Computed values

SrCaMgAsP in Cmc21, hole transport / HSE06 with spin–orbit coupling / highest power factor over relaxation time (with a coefficient of at least 100 microvolt per K, 300 K): 4.2 ×10¹⁰ W/(m K² s)
Mn2PdO6 in P-31m, absolute temperature 600 K / r2SCAN+U+rVV10 / frequency below which heat is carried in 100 nm grains (50%): 146 cm-1 / frequency below which heat is carried in 100 nm grains (90%): 313 cm-1
NaBeSb in P63/mmc, n-type conduction / HSE06 with spin–orbit coupling / Seebeck coefficient at 300 K (doping 1e+18 per cm³): -576 μV/K / Seebeck coefficient at 300 K (doping 1e+19 per cm³): -379 μV/K / Seebeck coefficient at 300 K (doping 1e+20 per cm³): -189 μV/K / Seebeck coefficient at 300 K (doping 1e+21 per cm³): -68 μV/K
Al2Ge2O7 in C2/c / r²SCAN / mean phonon frequency (Al): 448 cm-1 / mean phonon frequency (Ge): 307 cm-1 / mean phonon frequency (O): 511 cm-1
Ca2TeO5 in C2/c / r²SCAN / highest phonon frequency: 788 cm-1 / highest longitudinal phonon frequency at gamma: 785 cm-1 / mean phonon frequency: 361 cm-1 / Debye temperature of the mean phonon frequency: 692 K / widest phonon gap: 77 cm-1 / zero point energy: 67.1 meV/atom
NdMnO3 in Pnma, at 600 K / r2SCAN+U / frequency below which heat is carried (50%): 69 cm-1 / frequency below which heat is carried (90%): 372 cm-1
MgHfPd2Bi2 in I-42d, hole transport / r2SCAN with spin–orbit coupling (remark: The undoped crystal's own electrons and holes change the coefficient by 10 μV/K or more up to 10¹⁹ per cm³ at 300 K, up to 10²⁰ at 600 K and up to 10²⁰ at 900 K, and the second set's often at heavier doping and lower temperature too. Those values hang on the overlap, and on giving electrons and holes the same relaxation time. HSE06 gives these bands no gap) / highest power factor over relaxation time (300 K): 4.6 ×10¹⁰ W/(m K² s) / highest power factor over relaxation time (600 K): 16 ×10¹⁰ W/(m K² s) / highest power factor over relaxation time (900 K): 34 ×10¹⁰ W/(m K² s)
CsHoS2 in R-3m, absolute temperature 300 K / r2SCAN+rVV10 / frequency below which heat is carried (50%): 50 cm-1 / frequency below which heat is carried (90%): 107 cm-1
C10H8O6Zn in C2/c / r2SCAN+rVV10 / mean on site force constant (Zn): 172 N/m / mean on site force constant (H): 231 N/m / mean on site force constant (C): 800 N/m / mean on site force constant (O): 444 N/m
half-Heusler ScPtSb / r²SCAN / vibrational free energy (50 K): 29 meV/atom / vibrational free energy (100 K): 25 meV/atom / vibrational free energy (200 K): 5 meV/atom / vibrational free energy (298 K): -26 meV/atom / vibrational free energy (600 K): -163 meV/atom / vibrational free energy (1000 K): -406 meV/atom
Ba2CaWO6 in I4/m, hole transport / r2SCAN with spin–orbit coupling / Seebeck coefficient at 900 K (doping 1e+18 per cm³): 875 μV/K / Seebeck coefficient at 900 K (doping 1e+19 per cm³): 677 μV/K / Seebeck coefficient at 900 K (doping 1e+20 per cm³): 479 μV/K / Seebeck coefficient at 900 K (doping 1e+21 per cm³): 280 μV/K
MgCd4Se5 in R3m / r2SCAN and r2SCAN+rVV10 (remark: signs depend on the cell's orientation) / electrons' part of the Pockels coefficient (r33): 2.96 pm/V / electrons' part of the Pockels coefficient (r22): -2.35 pm/V / electrons' part of the Pockels coefficient (r13): -1.48 pm/V / electrons' part of the Pockels coefficient (r51): -1.50 pm/V
Ca3Y2Si3O12 in Ia-3d, absolute temperature 300 K / r²SCAN / frequency below which heat is carried (50%): 59 cm-1 / frequency below which heat is carried (90%): 215 cm-1
alpha-CaCr2O4 / HSE06 / electronic permittivity: 3.96 / refractive index: 1.99 / birefringence: 0.232 / reflectance below the gap: 0.110 / electronic polarisability: 9.72 Å³ per formula unit
CaMg5As4 in P-3m1, absolute temperature 600 K / r²SCAN / lattice thermal conductivity (a): 1.2 W/(m K) / lattice thermal conductivity (b): 1.2 W/(m K) / lattice thermal conductivity (c): 1.1 W/(m K)
CaSn(SO4)3 in R3c / HSE06 / electronic permittivity: 2.33 / refractive index: 1.53 / birefringence: 0.000 / reflectance below the gap: 0.043 / electronic polarisability: 19.0 Å³ per formula unit
CaVF6 in P-1 / r2SCAN+U / energy of formation: -3.50 eV per atom
Zn3Ga2Cr12S24 in I-4m2 / r²SCAN / rms displacement along one axis at 0 K (Zn): 0.045 Å / rms displacement along one axis at 0 K (Ga): 0.041 Å / rms displacement along one axis at 0 K (Cr): 0.041 Å / rms displacement along one axis at 0 K (S): 0.047 Å
TlCaCo2Cl8 in P-1, Tl 4f7/2 core level / r2SCAN+U / binding energy from the valence band top: 116.99 eV
TeSe2 in P21 / r2SCAN+rVV10 and r2SCAN (remark: signs depend on the cell's orientation) / piezoelectric stress coefficient (e14): 0.08 C/m² / piezoelectric stress coefficient (e16): 0.18 C/m² / piezoelectric stress coefficient (e21): 0.69 C/m² / piezoelectric stress coefficient (e22): 1.95 C/m² / piezoelectric stress coefficient (e23): -0.23 C/m² / piezoelectric stress coefficient (e25): -0.06 C/m²
2-MnP4 in P-1, at 600 K / r²SCAN / median free path (heat carriers): 37 nm / median speed (heat carriers): 4.3 km/s / median lifetime (heat carriers): 8.6 ps
sulvanite Cu3NbTe4 in P-43m, absolute temperature 300 K / r2SCAN+rVV10 / median free path (heat carriers): 84 nm / median speed (heat carriers): 1.7 km/s / median lifetime (heat carriers): 52 ps
NiPdP in P-62m / r²SCAN / superconducting temperature at other mu star (0.10): 2.9 K / superconducting temperature at other mu star (0.16): 1.2 K
MgInCrO4 in P4122, absolute temperature 300 K / r2SCAN+U / lattice thermal conductivity within one 100 nm grain (a): 7.1 W/(m K) / lattice thermal conductivity within one 100 nm grain (b): 7.1 W/(m K) / lattice thermal conductivity within one 100 nm grain (c): 7.6 W/(m K)
Ba4B2ON4 in Cmce, hole transport / HSE06 with spin–orbit coupling / Seebeck coefficient at 900 K (doping 1e+18 per cm³): 765 μV/K / Seebeck coefficient at 900 K (doping 1e+19 per cm³): 567 μV/K / Seebeck coefficient at 900 K (doping 1e+20 per cm³): 369 μV/K / Seebeck coefficient at 900 K (doping 1e+21 per cm³): 177 μV/K
half-Heusler TiNiGe / r²SCAN / largest shear thickness coupling k2: 0.1 % / largest clamped film e31f: 0.12 C/m² / largest harvesting figure: 0.06 GPa
Mg2CdZnO4 in I-42m, electrons / r2SCAN with spin–orbit coupling / Seebeck coefficient at 900 K (doping 1e+18 per cm³): -476 μV/K / Seebeck coefficient at 900 K (doping 1e+19 per cm³): -281 μV/K / Seebeck coefficient at 900 K (doping 1e+20 per cm³): -114 μV/K
BiMnSe2Br in Pnma, absolute temperature 300 K / r2SCAN+rVV10 / median speed (heat carriers along the worst direction): 1.2 km/s / median lifetime (heat carriers along the worst direction): 22 ps
Zn2SiO4-II, n-type conduction / r2SCAN with spin–orbit coupling / Seebeck coefficient at 600 K (doping 1e+18 per cm³): -451 μV/K / Seebeck coefficient at 600 K (doping 1e+19 per cm³): -257 μV/K / Seebeck coefficient at 600 K (doping 1e+20 per cm³): -96 μV/K
NaLiY2F8 in Cmcm, n-type conduction / r2SCAN with spin–orbit coupling / Seebeck coefficient at 600 K (doping 1e+18 per cm³): -529 μV/K / Seebeck coefficient at 600 K (doping 1e+19 per cm³): -333 μV/K / Seebeck coefficient at 600 K (doping 1e+20 per cm³): -151 μV/K / Seebeck coefficient at 600 K (doping 1e+21 per cm³): -44 μV/K
CaMn(SeO4)2 in I-4m2 / r2SCAN+U / net moment: 0.00 μB per atom
PbBi2Nb2O9 in Cmc21 / r²SCAN / static permittivity: 84.6 [expt.: static permittivity 170 (ceramic, 298 K, small-signal, approximate)]